* TaW3S4Se4 (No. 25), point defect V_Se^{0} (next to 3 W), 24-atom supercell, elemental reference states: MS0 (remark: doubtful: it includes the strain energy of another functional's geometry) E_f 3.16 eV
* Co2Pt (No. 141), (001) surface plane, d_slab = 11.0 Å: MEAM (force field) surface energy 2.47 J/m2
* Ag2Al2STe3 (No. 5), point defect O_S, 1/4 substitution: HSE06 substitution energy E_sub -1.84 eV
* Nb4Ru4C3N (No. 107): r²SCAN+SOC (remark: doubtful: the cell and its end members may not have kept one structure) ΔH_mix relative to NbRuN (P4/nmm) and NbRuC (P4/nmm) -1.892 meV per atom